When Cs2Rb3KF6 (space group C2/m) is calculated with r2SCAN, the volume is 23.4 Å³/atom.
When orthorhombic Sr$_2$ZnScO$_5$ (space group Cmc2$_1$, #36) is calculated with r2SCAN, the 3d-projected electron count per Zn site in the occupied bands is 9.9, the occupied Zn 3d band center relative to the Fermi level is -4.86 eV, the 3d-projected electron count per Sc site in the occupied bands is 1.2, the occupied Sc 3d band center relative to the Fermi level is -1.95 eV, the 2p-projected electron count per O site in the occupied bands is 5.2 and the occupied O 2p band center relative to the Fermi level is -1.51 eV.
When monoclinic La2WCrC3 (space group Cm, no. 8) is calculated with r2SCAN, the modulus of the Cr atomic spin moment with SO coupling is 1.62 μB.
We ran r2SCAN on tetragonal Ti$_2$NiGa (space group P4/mmm, #123) and found that its Im ε$_{inter}$ at ħω = 0.5 eV is 59, its Im ε$_{inter}$ at ħω = 0.75 eV is 34, its Im ε$_{inter}$ at ħω = 1 eV is 35, its Im ε$_{inter}$ at ħω = 1.25 eV is 25, its Im ε$_{inter}$ at ħω = 1.5 eV is 23 and its Im ε$_{inter}$ at ħω = 2 eV is 20.
We ran r2SCAN on orthorhombic La$_6$Mg$_5$Zn (space group Cmmm, #65) and found that its free-carrier plasma energy without interband screening is 2.87 eV, its lowest principal unscreened plasma frequency is 2.67 eV, its position of the lowest plasmon resonance is 4.85 eV, its width of the transparent window on the high-energy side of the plasmon is 0.00 eV, its Q$_{LSP}$ (−ε′/ε″) at 633 nm is 0.44 and its α$_s$ (opaque sample) is 39 %.
When VNi2P3 (space group Pmc21) is calculated with r2SCAN, the modulus of elasticity in shear is 93.5 GPa, the elastic modulus is 238 GPa, the Poisson coefficient is 0.27, the ρ is 5.94 g/cm3, the bulk modulus B is 175 GPa and the universal anisotropy is 0.15.
We ran r2SCAN on Ti4N3 (space group I4/mmm) and found that its color coordinate L* is 80, its CIELAB a* (+ red, − green) is 0.00, its CIELAB b* is 0.00 and its chroma in the CIE L*a*b* colour space is 1.
We ran r2SCAN on monoclinic Sc$_4$ZrRh (space group C2/m, #12) and found that its C46 is -5.9 GPa.
We ran r2SCAN on Ag3Sn (space group Cmcm) and found that its 4d-projected electron count per Ag site in the occupied bands is 9.8, its occupied Ag 4d band center relative to the Fermi level is -5.07 eV, its 5s-projected electron count per Sn site in the occupied bands is 1.7, its occupied Sn 5s band center relative to the Fermi level is -7.45 eV, its 5p-projected electron count per Sn site in the occupied bands is 3.2 and its occupied Sn 5p band center relative to the Fermi level is -3.29 eV.
When monoclinic CdMnInCl$_5$ (space group C2/c, #15) is calculated with r2SCAN+U+rVV10, the net spin moment is 0.00 μ_B/atom.
We ran r2SCAN on Fe2HfSb (space group P63/mmc) and found that its product of resistivity and electron mean free path along the least favourable axis is 51.3 ×10⁻¹⁶ Ω m².
When hexagonal aluminum selenite (space group P6$_3$/m, #176) is calculated with r2SCAN, the average Bader volume of Al is 3.2 Å^3, the average Bader volume of Se is 16.6 Å^3 and the average Bader volume of O is 14.1 Å^3.
We ran r2SCAN+SOC on rhombohedral Na$_4$RuH$_6$ (space group R$\bar{3}$c, #167) and found that its hole-band spin splitting is 0.00 meV, its spin-splitting coefficient α$_{VB}$ is 0.00 eV Å, its CB spin splitting is 0.00 meV and its k-linear conduction-band spin-splitting coefficient is 0.00 eV Å.
We ran r2SCAN on GdAgGe (space group P-62m) and found that its formation energy per atom is -0.67 eV per atom.
When KTl2TiCl6 (space group P-1) is calculated with r2SCAN+U+rVV10, the m$_e$* (DOS) is 4.2 m_e, the 300 K effective density of conduction-band states N$_C$ is 2.1e+20 cm^-3, the spacing of the two lowest conduction bands in the spin channel of the CBM is 0.01 eV, the energy separation to the opposite-spin conduction band minimum is 0.59 eV, the effective mass (holes) is 4.6 m_e and the hole DOS effective mass is 4.1 m_e.
When La2Ti4O11 (space group C2/c) is calculated with r2SCAN, the mean Bader effective charge Q$_B$ of La is 2.25 e, the mean Bader effective charge Q$_B$ of Ti is 2.30 e and the mean Bader effective charge Q$_B$ of O is -1.25 e.